DFT results

Formula & Space group & Case & Method & Remark & Result & expt. \\
\hline
α-MoB$_{2}$(11-20) & - & film thickness 13.6 Å & PBEsol & - & E$_{surf}$ 2.55 J/m^2 & - \\
Al3AsSb2 & Imm2 & - & LDA & - & minimum optical phonon frequency ω$_{min}$ at the Γ point (imaginary modes negative) 63.47 cm^-1 & - \\
MoN & P6$_{3}$/mmc, hexagonal & - & PBEsol & - & a-axis length 2.830 angstrom; unit-cell parameter c 11.29 angstrom & - \\
NbAs(110) & I4$_{1}$md, tetragonal & film thickness 8.5 Å & optB88-vdW & - & electron work function 4.25 eV & - \\
Y$_{3}$C$_{2}$Br(11-20) & P-3m1, trigonal & film thickness 7.2 Å & PBE & doubtful: it includes the strain energy of another functional's geometry & E$_{surf}$ 1.35 J/m^2 & - \\
MoWTaP$_{3}$ & P3m1, trigonal & C at the P position (next to 3 Ta and 3 W), 1 of 12 replaced & SevenNet-l3i5 (machine-learned potential) & - & substitution energy E$_{sub}$ 2.24 eV & - \\
GaInAsBi(11-20) & R3m, rhombohedral & film thickness 8.9 Å & PET-MAD-S 1.6 (machine-learned potential) & - & E$_{surf}$ 0.45 J/m^2 & - \\
zinc-blende InSb(110) & F-43m, cubic & film thickness 9.4 Å & r2SCAN+rVV10 & - & ionization potential (IP) 4.82 eV & ionisation energy 4.77 eV (single crystal, (110) face, photoelectric threshold) \\